Simulation summary

(2×2)-O/Ru(0001) (0.25 ML, hcp hollow), surface Ru atom (bonded to O and 9 Ru, and to C of the adsorbate; 1.0 Å below the adsorbate-free surface's top heavy atom; one of 2 alike) beside reacted ZnEt2 (split into C2H5Zn (on Ru) and C2H5 (on Ru)), 0.57 nm⁻² coverage / RPBE ΔSCF on r2SCAN+rVV10 geometries (remark: its lab check passed, but had no case like this; other products may be lower) / BE(Ru 3d5/2) relative to the Fermi edge with single-line experimental calibration: 280.15 eV / Ru 3d5/2 BE shift from the substrate signal: 0.15 eV